We ran G0W0@ωB97X-D3(BJ)//ωB97X-D3(BJ) on gaseous SiCl(OMe) (name: chloro(methoxo)silicon) and found that its electron binding energy of occupied level 7, numbered downward from the highest with degenerate levels taken together is 18.0 eV.